First-principles data

Compound & Space group & Case & Theory & Remark & Result \\
\hline
SrCa5Te6 & C2/m & - & r2SCAN & without LO-TO splitting & highest phonon wavenumber at q = 0 (without LO–TO splitting) 213 cm⁻¹ \\
Ti5Pd & Cmmm & +3% uniaxial strain along [100] & MEAM (force field) & - & lowest ω_opt(Γ) (< 0 if imaginary) 66.37 cm⁻¹ \\